Computed values

PBEsol predicts that the Ruddlesden–Popper (RP) compound Sr3Ti2O7 ((001) film clamped to the lattice of SrMoO3, space group Cmc21) (remark: not checked against measurements; functionals give different space groups) has a min. optical phonon freq. at Γ (24 atoms/cell, no NAC) of 48 1/cm and a max. optical phonon freq. at Γ (24-atom cell, no NAC) of 784 1/cm. PBEsol predicts that rutile-type TiO2 with 1 substitutional Zn on the Ti sublattice and 1 vacancy on the O sublattice per 12-formula-unit cell (lowest in energy of the configurations tested, no applied stress, space group Pm) (remark: not checked against measurements) has a min. optical phonon freq. at Γ (35 atoms/cell, no NAC) of 33 1/cm and a max. optical phonon freq. at Γ (35-atom cell, no NAC) of 852 1/cm. PBEsol gives rutile-type TiO2 with 1 Nd and 1 Ta substituted on the Ti sublattice per 8-formula-unit cell (most stable of the configurations tested, unstressed, P1 space group) (remark: not checked against measurements; functionals give different forms of the rutile cell) a min. optical phonon freq. at Γ (24 atoms/cell, no NAC) of 60 1/cm and a max. optical phonon freq. at Γ (24-atom cell, no NAC) of 866 1/cm. PBEsol predicts that a rutile-based superlattice of TiO2 and SiO2 layered parallel to the (110) plane (1 and 3 cation planes in turn, stress-free, space group Pmm2) (remark: not checked against measurements; its symmetry isn't settled) has a min. optical phonon freq. at Γ (48 atoms/cell, no NAC) of 12 1/cm and a max. optical phonon freq. at Γ (48-atom cell, no NAC) of 972 1/cm. PBEsol predicts that TiO2 (anatase, 16 f.u. cell, 1 Ge in place of Ti) (P-4m2 structure at its equilibrium lattice parameters) (remark: not checked against measurements) has a min. optical phonon freq. at Γ (48 atoms/cell, no NAC) of 70 1/cm and a max. optical phonon freq. at Γ (48-atom cell, no NAC) of 811 1/cm. PBEsol gives TiO2 in its rutile form (I-4 film, (001) orientation, epitaxially clamped to MoO2) (remark: not checked against measurements) a min. optical phonon freq. at Γ (24 atoms/cell, no NAC) of 96 1/cm and a max. optical phonon freq. at Γ (24-atom cell, no NAC) of 765 1/cm. PBEsol predicts that rutile TiO2 with 1 Dy for Ti and 1 F for O in 8 formula units (lowest arrangement found, stress-free, space group Cm) (remark: not checked against measurements) has a min. optical phonon freq. at Γ (24 atoms/cell, no NAC) of 36 1/cm and a max. optical phonon freq. at Γ (24-atom cell, no NAC) of 808 1/cm. PBEsol predicts that Ruddlesden-Popper Sr4Ti3O10 with 2 Al for Ti and 1 O vacancy in 2 formula units (lowest arrangement found, stress-free, space group Amm2) (remark: not checked against measurements) has a min. optical phonon freq. at Γ (33 atoms/cell, no NAC) of 32 1/cm and a max. optical phonon freq. at Γ (33-atom cell, no NAC) of 856 1/cm. PBEsol gives Sr-site-substituted SrTiO3 in the perovskite structure (3 Ba per 4 f.u.) (lowest arrangement found, (001) film at -1% biaxial strain, space group Pm) (remark: not checked against measurements; functionals give different space groups; for one orientation of the dopants) a min. optical phonon freq. at Γ (20 atoms/cell, no NAC) of 68 1/cm and a max. optical phonon freq. at Γ (20-atom cell, no NAC) of 787 1/cm. PBEsol gives perovskite (SrTiO3)_4 containing 1 Ti-site Al and 1 O-site F (most stable of the configurations tested, unstressed, P4 space group) (remark: not checked against measurements) a min. optical phonon freq. at Γ (20 atoms/cell, no NAC) of 31 1/cm and a max. optical phonon freq. at Γ (20-atom cell, no NAC) of 829 1/cm. PBEsol predicts that rutile-type TiO2 with 1 Pb and 2 Ta substituted on the Ti sublattice per 8-formula-unit cell (most stable ordering identified (Cm), optimized at zero stress) (remark: not checked against measurements) has a min. optical phonon freq. at Γ (24 atoms/cell, no NAC) of 46 1/cm and a max. optical phonon freq. at Γ (24-atom cell, no NAC) of 875 1/cm. PBEsol gives rutile-type TiO2 with 1 substitutional Mg on the Ti sublattice and 1 vacancy on the O sublattice per 8-formula-unit cell (most energetically favorable configuration examined, (110) film epitaxially constrained to the MoO2 lattice, symmetry P1) (remark: not checked against measurements; for one orientation of the dopants) a min. optical phonon freq. at Γ (23 atoms/cell, no NAC) of 80 1/cm and a max. optical phonon freq. at Γ (23-atom cell, no NAC) of 879 1/cm. PBEsol gives rutile TiO2 with 1 Al for Ti and 1 interstitial H in 8 formula units (lowest arrangement found, (001) film at +2% biaxial strain, space group P1) (remark: not checked against measurements) a min. optical phonon freq. at Γ (25 atoms/cell, no NAC) of 48 1/cm and a max. optical phonon freq. at Γ (25-atom cell, no NAC) of 3337 1/cm. PBEsol gives rutile-type TiO2 with 2 substitutional Ga on the Ti sublattice and 1 vacancy on the O sublattice per 8-formula-unit cell (most energetically favorable configuration examined, (101) film epitaxially constrained to the MoO2 lattice, symmetry P1) (remark: not checked against measurements; for one orientation of the dopants) a min. optical phonon freq. at Γ (23 atoms/cell, no NAC) of 71 1/cm and a max. optical phonon freq. at Γ (23-atom cell, no NAC) of 834 1/cm. PBEsol gives Ba-site-substituted BaTiO3 in the perovskite structure (2 Ca per 8 f.u.) (single SQS, zero stress, space group P4mm) (remark: not checked against measurements) a min. optical phonon freq. at Γ (40 atoms/cell, no NAC) of 72 1/cm and a max. optical phonon freq. at Γ (40-atom cell, no NAC) of 793 1/cm. PBEsol predicts that a SrTiO3–SrZrO3 perovskite superlattice with (111) orientation ((m, n) = (3, 1) cation layers, stress σ = 0, space group P-1) (remark: not checked against measurements) has a min. optical phonon freq. at Γ (40 atoms/cell, no NAC) of 33 1/cm and a max. optical phonon freq. at Γ (40-atom cell, no NAC) of 826 1/cm. PBEsol gives anatase TiO2:Er (2 Er replacing Ti, 1 O vacancy, 12-formula-unit cell) (most stable of the configurations tested, unstressed, P1 space group) (remark: not checked against measurements) a min. optical phonon freq. at Γ (35 atoms/cell, no NAC) of 65 1/cm and a max. optical phonon freq. at Γ (35-atom cell, no NAC) of 860 1/cm. PBEsol predicts that the Ruddlesden–Popper (RP) compound Sr2HfO4 (coherently strained (001) film, biaxial ε∥ = 0%, P42/ncm symmetry) (remark: not checked against measurements) has a min. optical phonon freq. at Γ (28 atoms/cell, no NAC) of 46 1/cm and a max. optical phonon freq. at Γ (28-atom cell, no NAC) of 816 1/cm. PBEsol gives perovskite SrTiO3 with 3 Sn for Ti in 8 formula units (one quasi-random cell, stress-free, space group P1) (remark: not checked against measurements) a min. optical phonon freq. at Γ (40 atoms/cell, no NAC) of 37 1/cm and a max. optical phonon freq. at Γ (40-atom cell, no NAC) of 788 1/cm. PBEsol gives rutile-type TiO2 with 2 substitutional Ga on the Ti sublattice and 1 vacancy on the O sublattice per 12-formula-unit cell (lowest-energy configuration found, zero stress, space group Pmm2) (remark: not checked against measurements; its symmetry isn't settled) a min. optical phonon freq. at Γ (35 atoms/cell, no NAC) of 13 1/cm and a max. optical phonon freq. at Γ (35-atom cell, no NAC) of 810 1/cm. PBEsol predicts that NaTaO3 perovskite (film orientation (001), biaxial strain -1%, space group Pnma (No. 62)) (remark: not checked against measurements) has a min. optical phonon freq. at Γ (20 atoms/cell, no NAC) of 53 1/cm and a max. optical phonon freq. at Γ (20-atom cell, no NAC) of 946 1/cm. PBEsol predicts that perovskite GdAlO3 (stress-free, space group Pnma) (remark: not checked against measurements) has a min. optical phonon freq. at Γ (20 atoms/cell, no NAC) of 99 1/cm and a max. optical phonon freq. at Γ (20-atom cell, no NAC) of 728 1/cm. PBEsol predicts that a rutile-based superlattice of TiO2 and ZrO2 layered parallel to the (101) plane (cation planes per layer: 1/1, stress: zero, SG Pc) (remark: not checked against measurements) has a min. optical phonon freq. at Γ (24 atoms/cell, no NAC) of 85 1/cm and a max. optical phonon freq. at Γ (24-atom cell, no NAC) of 787 1/cm. PBEsol predicts that a (001)-oriented rock-salt MgO/CaO superlattice ((m, n) = (2, 2) cation layers, stress σ = 0, space group P4/nmm) (remark: not checked against measurements) has a min. optical phonon freq. at Γ (16 atoms/cell, no NAC) of 124 1/cm and a max. optical phonon freq. at Γ (16-atom cell, no NAC) of 596 1/cm. PBEsol gives rutile TiO2 with 2 Sc for Ti and 1 O vacancy in 8 formula units (lowest arrangement found, (001) film at +2% biaxial strain, space group Imm2) (remark: not checked against measurements) a min. optical phonon freq. at Γ (23 atoms/cell, no NAC) of 84 1/cm and a max. optical phonon freq. at Γ (23-atom cell, no NAC) of 805 1/cm. PBEsol predicts that rutile-type TiO2 with 1 Sr and 2 Ta substituted on the Ti sublattice per 8-formula-unit cell (most stable ordering identified (Cm), optimized at zero stress) (remark: not checked against measurements) has a min. optical phonon freq. at Γ (24 atoms/cell, no NAC) of 56 1/cm and a max. optical phonon freq. at Γ (24-atom cell, no NAC) of 874 1/cm. PBEsol predicts that Ti-substituted SrTiO3 perovskite (1 Ti replacing Sr, 1 Sr vacancy, 8-f.u. cell) (most stable of the configurations tested, unstressed, P1 space group) (remark: not checked against measurements; functionals give different space groups) has a min. optical phonon freq. at Γ (39 atoms/cell, no NAC) of 74 1/cm and a max. optical phonon freq. at Γ (39-atom cell, no NAC) of 833 1/cm. PBEsol predicts that TiO2 (anatase, 8 f.u. cell, 6 Hf in place of Ti) (single SQS, zero stress, space group C2/m) (remark: not checked against measurements) has a min. optical phonon freq. at Γ (24 atoms/cell, no NAC) of 36 1/cm and a max. optical phonon freq. at Γ (24-atom cell, no NAC) of 833 1/cm. PBEsol gives LaLuO3 perovskite (coherently strained (001) film, biaxial ε∥ = -1%, P21/m symmetry) (remark: not checked against measurements) a min. optical phonon freq. at Γ (20 atoms/cell, no NAC) of 74 1/cm and a max. optical phonon freq. at Γ (20-atom cell, no NAC) of 649 1/cm. PBEsol gives a rutile-based superlattice of TiO2 and SiO2 layered parallel to the (101) plane ((m, n) = (2, 1) cation layers, stress σ = 0, space group P21/c) (remark: not checked against measurements) a min. optical phonon freq. at Γ (36 atoms/cell, no NAC) of 119 1/cm and a max. optical phonon freq. at Γ (36-atom cell, no NAC) of 829 1/cm. PBEsol gives rutile TiO2 with 2 Gd for Ti and 1 O vacancy in 12 formula units (lowest arrangement found, stress-free, space group P1) (remark: not checked against measurements; the rutile cell is partly reconstructed; the rutile cell can't hold a distortion that may lower it) a min. optical phonon freq. at Γ (35 atoms/cell, no NAC) of 40 1/cm and a max. optical phonon freq. at Γ (35-atom cell, no NAC) of 827 1/cm. PBEsol predicts that perovskite (SrTiO3)_8 containing 1 Ti-site Sc and 1 O-site F (most stable ordering identified (Cm), optimized at zero stress) (remark: not checked against measurements) has a min. optical phonon freq. at Γ (40 atoms/cell, no NAC) of 34 1/cm and a max. optical phonon freq. at Γ (40-atom cell, no NAC) of 819 1/cm.